First-principles data

Crystal, Symmetry, Case, Method, Remark, Result
MgZnSn3O8, "Cm, #8", "neutral tin monovacancy (site 2 of 2), 26-atom cell", r²SCAN, -, average outward displacement of the defect's nearest neighbors 0.210 Å; largest displacement of a host atom 0.301 Å
K3H2GeNO3, "P-1, #2", "silicon substitutional on germanium, 1 in 4", HSE06, -, theoretical largest energy gap near the Fermi level 4.771 eV; theoretical energy gap between occupied and unoccupied states 4.771 eV
Ti2GeN, "P63/mmc, #194", "tungsten substitutional on titanium, 1 in 16", PBEsol, -, DOS within ~0.4 eV of E_F 0.536 states/eV per atom
Cu2Sb3(11-20) slab, "R-3c, #167", 14.0 Å film, HISS, doubtful, DOS within ~0.2 eV of E_F 0.287 states/eV per atom
YSi3, "I4/mmm, #139", "vanadium substitutional on yttrium (site 2 of 2), 1 in 8", PBEsol, -, DOS within ~0.4 eV of E_F 0.432 states/eV per atom; near-E_F spin polarization 4.08 %; maximum local spin moment 1.449 μ_B
AlIn2Ga5As7Sb, Pm, -, r²SCAN, -, cell volume per atom 25.0 Å³ per atom
Na3InCl6, R3, "Mg substituting for Na (site 3 of 3), 1 in 9", r²SCAN, -, total spin moment m_s of the cell 1 μ_B; maximum local spin moment 0.423 μ_B
copper metasilicate, "Pmma, #51", "arsenic substitutional on oxygen (2-fold site), 1 in 24", r²SCAN+D3(BJ), not the ground state, total spin moment m_s of the cell 9 μ_B; maximum local spin moment 0.794 μ_B